Compound; Space group; System; Theory; Result; measured
titanium orthosilicate; Cmmm; +1% equibiaxial strain in (010); PET-MAD-S 1.6 (machine-learned potential); minimum optical phonon frequency ω_min at the Γ point (imaginary modes negative) 19.37 cm-1; -
ZnSn3O4; P4mm; at 1 GPa; rev-vdW-DF2; mean atomic volume 17.0 A^3/atom; -
copper cadmium germanium selenide; I-42m; -; PBE; mean atomic volume 23.9 A^3/atom; -
Ti4VCN4; Immm; -0.8% equibiaxial strain in (001); r²SCAN; "D(E) averaged from about 0.2 eV below to about 0.2 eV above EF 0.443 states/eV per atom; strain energy 2.548 meV/atom; mean in-plane normal stress in the tension-positive convention -5.201 GPa"; -
cubic cadmium selenide; F-43m; -; LDA; calculated E_gap 0.54 eV; band gap = 1.7 eV (sphalerite, 300 K, direct)
TiMoN2; P-6; -0.8% equibiaxial strain in (0001); PBEsol; mean atomic volume 10.2 A^3/atom; -
InGaTe2; I4/mcm; +1.6% uniaxial strain along [001]; PBEsol; "a 8.223 angstrom; c-axis length 6.786 angstrom; ρ 6.365 g/cc; nearest-neighbor distance averaged over all atoms 2.846 angstrom; d_min(In–first shell) 3.393 angstrom; longest In bond length in the first coordination shell 3.473 angstrom"; -
PtCuAl4; Cmmm; -; PBE; D(E) averaged from about 0.2 eV below to about 0.2 eV above EF 0.330 states/eV per atom; -